Calculated properties

r²SCAN predicts that the (11-20) surface of GaAl3As2Sb2 in P3m1 (8.3 Å film) has an E<sub>vac</sub> − E<sub>VBM</sub> of 5.35 eV.
r2SCAN+SOC predicts that the neutral Ta vacancy (Vac<sub>Ta</sub>) in Ru1 Ta1 V2 in F-43m (32-atom cell, from the pure elements) has an E<sub>f</sub> of 3.65 eV.
optB86b-vdW gives the Co2 La1 Y1 (010) surface in Amm2 (6.0 Å film) (remark: doubtful: it includes the strain energy of another functional's geometry) an E<sub>surf</sub> of 1.55 J m-2.
LDA predicts that the Cs1 H1 (10-10) surface in P6<sub>3</sub>/mmc (7.4 Å film) has an E<sub>vac</sub> − E<sub>VBM</sub> of 2.14 eV.
r2SCAN+rVV10 predicts that Ni substituting for Cu (Ni<sub>Cu</sub>) in Al3 Cu2 in P-3m1 (1 in 12) has a substitution energy of -1.37 eV.
r²SCAN predicts that Zn substituting for Al (Zn<sub>Al</sub>) in Al2 Ba1 O8 Ti2 in P-3 (1 in 4) has a calculated widest DOS gap near the Fermi level E<sub>F</sub> of 4.840 eV and a calculated energy gap between occupied and unoccupied states of 0.000 eV.
GGA-PBEsol gives a (101) film of Ti5Sb3 (about 7 Å thick, with Hf for the outermost Ti) an avg. NN distance r<sub>NN</sub> of 2.731 angstrom, a vertical height h between the lowest and highest atoms of 5.927 angstrom and a distance from a substituted site to the nearest host atom in the film of 2.839 angstrom.
MEAM (force field) predicts that Al5 Ni4 Ti1 in P4/mmm (remark: doubtful: it relaxed to a cell whose proportions differ from the given one's by over 8%) has a lowest optical phonon frequency at Γ (imaginary shown as negative) of 100.2 cm-1.
SevenNet-l3i5 (machine-learned potential) predicts that Ni4 Ti1 in I4/m has a Voigt–Reuss–Hill shear modulus of 62.90 GPa, a VRH Young's modulus of 170.7 GPa, a stiffness matrix element C11 of 261.9 GPa, a stiffness matrix element C12 of 156.3 GPa, a stiffness matrix element C13 of 176.0 GPa and a stiffness matrix element C33 of 251.6 GPa.
PBEsol+DMFT gives a (001)-oriented film of Co5 Ni2 (about 11 Å thick ({210} on the underlying cubic axes), with Fe for the outermost Co) a maximum long-time d-shell magnetic moment in the paramagnetic phase of 2.789 μB and a maximum instantaneous local moment of a d shell of 2.928 μB.
HSE predicts that the Ir4 Ti4 Zr5 (110) surface in I4/m (14.9 Å film) has a workfunction of 3.42 eV.
mBEEF gives the neutral N vacancy (V<sub>N</sub>) (site 3 of 3) in Hf1 N3 Zr2 in P-6m2 (48-atom cell, from the pure elements) (remark: doubtful: it includes the strain energy of another functional's geometry) an E<sub>f</sub> of 3.54 eV.